Calculated properties

RbPbNbS4 in P21/m
functional: r²SCAN+rVV10
electron effective mass: 2.40 m_e

MgTa2S4 in Imm2
functional: r2SCAN
electron effective mass: 0.49 m_e

Cs2Y2US6 in C2/m
functional: r²SCAN+rVV10
electron effective mass: 30.00 m_e

Ag2TeSeS2 in Cc
functional: r²SCAN+rVV10
electron effective mass: 0.48 m_e

K3Al2(AsO4)3 in Pna21
functional: r2SCAN
electron effective mass: 0.55 m_e

Sr2SnTe4 in Ama2
functional: r²SCAN+rVV10
electron effective mass: 0.33 m_e

KPdHfF7 in Pnna
functional: r2SCAN
electron effective mass: 50.00 m_e

ordered Cs1.5Na0.5BeCl4 in P-3m1
functional: r²SCAN+rVV10
electron effective mass: 0.41 m_e